Compound & Case & Method & Mean Bader charge of Mg [e] & Mean Bader charge of Hf [e] & Mean Bader charge of Zr [e] & Mean Bader charge of O [e] \\
\hline
Hf0.75Zr0.25O2 with the monoclinic P21/c structure, Mg acceptors on 3.12% of the cation sublattice, O-site vacancies (1.56%) providing charge compensation & zero external stress, random alloy modelled by one Hf23Zr8MgO63 SQS & r2SCAN+rVV10 & 1.77 & 2.72 & 2.67 & -1.36 \\